When Ni-site Cu (Cu_{Ni}) in WNiAl2 (No. 225) (1 in 8) is calculated with PBEsol, the substitution energy is 0.6 eV.
We ran HSE06 on a neutral missing Sb atom (v_{Sb}) (site 5 of 6) in a sheet of Sb6S4Te5 (30-atom cell) (remark: doubtful) and found that its work function Φ is 5.4 eV.
We ran HSE06 on Nb8N (P42/mnm) and found that its density of states within about 0.4 eV of the Fermi energy is 0.684 states/eV per atom.
We ran r2SCAN+SOC on TaNb3W4 (Pmmm) and found that its E_form is 0.0 eV/atom.
We ran PBEsol on the (010) surface of Ni5As2 (Ibam) (11.2 Å film) and found that its surface energy γ is 1.8 J/m².
We ran PBEsol on PtCoCu2Al4 (No. 139) and found that its density of states within about 0.4 eV of the Fermi energy is 0.399 states/eV per atom and its ΔE_mix vs. Im-3m PtCu3Al4 and Im-3m PtCo3Al4 is -6.702 meV/atom.
When the InGaO2 (11-20) surface (No. 166) (9.0 Å film) is calculated with PBEsol+D3(BJ), the theoretical VBM–CBM gap is 0.0 eV.
We ran PET-MAD-S 1.6 (machine-learned potential) on Ca2Zn3Al (No. 194) and found that its elastic modulus C44 is 37.80 GPa, its Poisson's ratio (Hill) is 0.205, its longitudinal acoustic velocity (polycrystalline average) is 4.910 km s⁻¹, its vt (polycrystal) is 2.990 km s⁻¹ and its elastic-constant Debye temperature TD is 362.8 K.
When the CaIr2B2 (0 1 0) surface (No. 70) (4.6 Å film) is calculated with HSE06, the work function Φ is 4.4 eV.
We ran r²SCAN on Mo substituting for V in VPd6In (P4/mmm) (1 in 4) and found that its density of states within about 0.4 eV of the Fermi energy is 0.592 states/eV per atom, its DOS spin polarization near EF is 28.71 %, its net magnetic moment of the simulation cell (spin only) is 4.252 μB and its largest local magnetic moment (spin contribution) is 1.726 μB.
We ran SevenNet-l3i5 (machine-learned potential) on Yb2Pd3Ir (R-3m) (remark: doubtful: the cell and its end members may not have kept one structure) and found that its ΔE_mix vs. Fd-3m YbIr2 and Fd-3m YbPd2 is 75.56 meV/atom.
When a neutral missing Al atom (v_{Al}) (next to 4 Co and 4 Ni) in Co2PtNi2Al5 (No. 99) (40-atom cell, from the pure elements) is calculated with MACE-MPA-0 (machine-learned potential), the defect formation energy is 2.8 eV.
When neutral antisite Pt on the In sublattice (Pt_{In}) in V6PtIn (No. 200) (32-atom cell) is calculated with r²SCAN, the density of states within about 0.4 eV of the Fermi energy is 1.142 states/eV per atom.
We ran HSE06 on CsRb2Ag3Sb2 (No. 166) and found that its mean atomic volume is 36 A^3/atom.
When As-site Si (Si_{As}) (next to 6 Hf) in HfTiAsP (No. 187) (12.5% Si) is calculated with r²SCAN, the density of states within about 0.4 eV of the Fermi energy is 0.361 states/eV per atom.
We ran PET-OMat-S (machine-learned potential) on Te-site Bi (Bi_{Te}) (site 4 of 4) in HgZn3Te4 (No. 160) (1 in 16) and found that its substitution energy is 1.6 eV.